DFT results

La₈In₂Ga [Immm] by DFT (r2SCAN) -> unsigned quadrupole coupling constant (QCC) of Ga 22.2 MHz, highest ν_NQR(Ga) 11.9 MHz
LaAu2Ga3 [P6/mmm] by DFT (r2SCAN) -> unsigned quadrupole coupling constant (QCC) of Au 178 MHz, highest ν_NQR(Au) 88.8 MHz